Simulation summary

When gas-phase ligand exchange between ScHCl2 and AlH3 to form ScH2Cl and AlH2Cl is calculated with ωB97X-D3(BJ), the distance between the Sc and Cl atoms of the reacting bond in the first reactant is 2.28 Å, the Mayer bond order in reactant 1 of the Sc–Cl bond involved in the reaction is 1.05, the Hirshfeld charge of Sc in the first reactant is 0.71 e, the R_Al–H (reacting bond in reactant 2) is 1.59 Å, the Al–H Mayer bond order in the second reactant (reacting bond) is 0.95 and the q_Hirshfeld(Al) in reactant 2 is 0.49 e.